First-principles data

Crystal & Space group & Method & Result \\
\hline
Ga₉Sc₂Ca & P4/mmm & r2SCAN meta-GGA & interband contribution to ε_2 at 0.5 eV 54; interband contribution to ε_2 at 0.75 eV 33; interband contribution to ε_2 at 1 eV 41; interband contribution to ε_2 at 1.25 eV 52; interband contribution to ε_2 at 1.5 eV 47; interband contribution to ε_2 at 2 eV 34 \\
Ba₇Sb₃O₂ & I4/mmm & r2SCAN+rVV10 & interband contribution to ε_2 at 3 eV 8.2; interband contribution to ε_2 at 5 eV 5.7 \\
Ba4AuZn3 & Pmm2 & r2SCAN meta-GGA & interband contribution to ε_2 at 3 eV 4.3; interband contribution to ε_2 at 5 eV 3.9 \\
SnRhAgS₃ & Cmcm & r2SCAN meta-GGA & interband contribution to ε_2 at 0.5 eV 6.4; interband contribution to ε_2 at 0.75 eV 12; interband contribution to ε_2 at 1 eV 7.6; interband contribution to ε_2 at 1.25 eV 6.4; interband contribution to ε_2 at 1.5 eV 6.7; interband contribution to ε_2 at 2 eV 12 \\
In₄Au₄Ba & P4₂/nmc & r2SCAN meta-GGA & interband contribution to ε_2 at 0.5 eV 109; interband contribution to ε_2 at 0.75 eV 66; interband contribution to ε_2 at 1 eV 36; interband contribution to ε_2 at 1.25 eV 25; interband contribution to ε_2 at 1.5 eV 20; interband contribution to ε_2 at 2 eV 19 \\
Ti₃NiS₆ & R-3 & r2SCAN meta-GGA & interband contribution to ε_2 at 0.5 eV 29; interband contribution to ε_2 at 0.75 eV 16; interband contribution to ε_2 at 1 eV 11; interband contribution to ε_2 at 1.25 eV 12; interband contribution to ε_2 at 1.5 eV 13; interband contribution to ε_2 at 2 eV 9.4 \\
InCuCoTi & F-43m & r2SCAN meta-GGA & interband contribution to ε_2 at 0.5 eV 54; interband contribution to ε_2 at 0.75 eV 50; interband contribution to ε_2 at 1 eV 37; interband contribution to ε_2 at 1.25 eV 28; interband contribution to ε_2 at 1.5 eV 24; interband contribution to ε_2 at 2 eV 14 \\
Zn₃Au₄ & R-3m & r2SCAN meta-GGA & interband contribution to ε_2 at 0.5 eV 96; interband contribution to ε_2 at 0.75 eV 77; interband contribution to ε_2 at 1 eV 42; interband contribution to ε_2 at 1.25 eV 20; interband contribution to ε_2 at 1.5 eV 11; interband contribution to ε_2 at 2 eV 5.6 \\